DFT results

Zr5K4O12 (No. 164) / HSE06 / theoretical bandgap 4.6 eV
Si2BP (I-42d) / the study of doping limits (r²SCAN, against HSE06's band edges) / depth of the n-type pinning level below the bottom of the conduction band -0.87 eV / Fermi-level limit for hole doping, measured upward from the top of the valence band 0.12 eV / lower of the n-type and p-type doping limits -0.87 eV
K3I2Br (10-13) surface (No. 164) / r²SCAN / surface energy per unit area 0.2 J/m²
Lu7Nb8MoC16 (P-1) / r²SCAN / volume 12 Å^3/atom
La2Si3O9 (10-1) surface (No. 15) / r²SCAN / surface energy per unit area 0.6 J/m²
IrS2 (No. 62) / r²SCAN / calculated density 8.43 g/cm^3 / E_hull (compound itself excluded from the hull) -51 meV atom⁻¹ / cohesive energy E_c 4.84 eV/atom [expt.: density 8.43 g/cm³ (300 K), cohesive energy 4.77 eV per atom]
SnAgLi3 (No. 160) / r²SCAN+rVV10 / heat of formation -0.3 eV/atom
W15Mo16Bi (F-43m), dilute Bi solute / r²SCAN / dopant heat of solution ΔH_sol 3.16 eV / dopant solution energy at the solubility limit 3.16 eV / change in supercell volume induced by a single dopant atom 6.5 Å3 / dopant–vacancy binding energy 1.38 eV